Q: What does r²SCAN give for an Ag interstitial defect in PbZn6In8Se20 (I-4, tetragonal)?
A: The binding energy Eb of one inserted Ag atom is 0.27 eV, the volume change on inserting one Ag atom is 34.3 Å³ and the change in total magnetic moment of the cell on adding one Ag atom is 0.99 μ_B.